Computed values

We ran r²SCAN-D4//ωB97X-D3(BJ) on the gas-phase ion-pair formation e⁻ + TeMe(vinyl) → Te(vinyl)⁻ + CH3⁺ + e⁻ (remark: not checked against measurements) and found that its thermochemical threshold at 0 K is 10.29 eV. We ran B2GP-PLYP-D3(BJ)//ωB97X-D3(BJ) on the gas-phase dissociative ionization e⁻ + LaMe → La⁺ + CH3 + 2 e⁻ (remark: not checked against measurements; an atom's spin-orbit lowering may be too small) and found that its thermochemical threshold at 0 K is 8.26 eV. When the gas-phase dissociative electron attachment e⁻ + n-C5H12 → CH3CH2CHCH2CH3⁻ + H (parent molecule: pentane) is calculated with r²SCAN-D4//ωB97X-D3(BJ) (remark: not checked against measurements), the thermochemical threshold at 0 K is 4.11 eV. When the gas-phase dissociative ionization e⁻ + GaCl2(NEt2) → GaCl2 + NEt2⁺ (rearranged) + 2 e⁻ is calculated with r²SCAN-D4//ωB97X-D3(BJ) (remark: not checked against measurements), the thermochemical threshold at 0 K is 8.13 eV. When the gas-phase dissociative ionization e⁻ + Ge(SiMe3)Cl3 → GeCl3 + SiMe3⁺ + 2 e⁻ is calculated with ωB97M-V//ωB97X-D3(BJ) (remark: not checked against measurements), the thermochemical threshold at 0 K is 9.50 eV. When dissociative ionization of gaseous GeBr₂I into GeBr₂ + I⁺ + 2 e⁻ by electron impact is calculated with CCSD(T)//ωB97X-D3(BJ) (remark: not checked against measurements), the thermochemical threshold at 0 K is 11.07 eV. When the BO⁺ + H + 2e⁻ channel in electron ionization of gaseous B(O)H is calculated with CCSD(T)//ωB97X-D3(BJ) (remark: not checked against measurements), the thermochemical threshold at 0 K is 17.76 eV. When the gas-phase ion-pair formation e⁻ + Sr(C5Me5)2 → Sr(C5Me5)⁺ + C5Me5⁻ + e⁻ is calculated with PBE0-D3(BJ)//ωB97X-D3(BJ) (remark: not checked against measurements), the thermochemical threshold at 0 K is 6.68 eV. We ran CCSD(T)//ωB97X-D3(BJ) on I atom elimination from OsI₄ upon gas-phase electron capture to leave the OsI₃⁻ anion (remark: not checked against measurements; a large triples correction) and found that its thermochemical threshold at 0 K is -1.13 eV. When the gas-phase dissociative ionization e⁻ + TiMeF3 → TiF3 + CH3⁺ + 2 e⁻ is calculated with B2GP-PLYP-D3(BJ)//ωB97X-D3(BJ) (remark: not checked against measurements), the thermochemical threshold at 0 K is 12.20 eV. When the gas-phase ion-pair formation e⁻ + BMeEt → BMe⁺ + C2H5⁻ + e⁻ is calculated with r²SCAN-D4//ωB97X-D3(BJ) (remark: not checked against measurements), the thermochemical threshold at 0 K is 12.03 eV. We ran PBE0-D3(BJ)//ωB97X-D3(BJ) on the gas-phase dissociative electron attachment e⁻ + BMe3(NH3) → BMe2(NH3)⁻ (as loosely held pieces) + CH3 (remark: not checked against measurements) and found that its thermochemical threshold at 0 K is 4.63 eV. We ran r²SCAN-D4//ωB97X-D3(BJ) on the gas-phase ion-pair formation e⁻ + Mo(NtBu)(NH2) → Mo(NH2)⁻ + NtBu⁺ (rearranged) + e⁻ (remark: not checked against measurements) and found that its thermochemical threshold at 0 K is 10.07 eV. When the gas-phase ion-pair formation e⁻ + Hf(NMe2)(OMe) → Hf(OMe)⁺ + NMe2⁻ + e⁻ is calculated with r²SCAN-D4//ωB97X-D3(BJ) (remark: not checked against measurements), the thermochemical threshold at 0 K is 9.28 eV. When the gas-phase dissociative ionization e⁻ + HfCp2Cl → HfCpCl + Cp⁺ + 2 e⁻ is calculated with ωB97M-V//ωB97X-D3(BJ) (remark: not checked against measurements; a ground state's spin is unsure; spin-contaminated), the thermochemical threshold at 0 K is 12.84 eV. When the gas-phase ion-pair formation e⁻ + MoF5(NHMe) → MoF5⁻ + NHMe⁺ (rearranged) + e⁻ is calculated with B2GP-PLYP-D3(BJ)//ωB97X-D3(BJ) (remark: not checked against measurements), the thermochemical threshold at 0 K is 5.13 eV.